{"formula": "Σ3 (111)[1-10] symmetric tilt CSL boundary in CsCl-type NiAl with Al substituted by Cu", "case": "1 solute atom per 0.57 nm²", "xc": "DFT-r2SCAN", "remark": "not checked against measurements", "min E_seg vs. substitutional solute in bulk NiAl (E_seg < 0: segregation favored) [eV]": -0.01}